r²SCAN gives zinc at the (11-23)[1-100] symmetric tilt grain boundary in hcp ruthenium (substitutional at the most open Ru site, one solute per 0.83 nm²) (remark: this method missed its lab check) a segregation energy relative to a substitutional site in bulk Ru (negative = favorable segregation) of -0.92 eV.